Computed values

r2SCAN shifted to the HSE06 gap gives trigonal PtNaIO₆ [P3̄1c, No. 163] a refractive index at 589 nm (across c) of 2.23 and a refractive index at 589 nm (along c) of 1.92.
r2SCAN shifted to the HSE06 gap predicts that monoclinic Rh₂PtNa₂O₆ [C2/m, No. 12] has a refractive index at 589 nm (perpendicular to the ab plane) of 2.09, a refractive index at 589 nm (along b) of 2.56 and a refractive index at 589 nm (along a) of 2.56.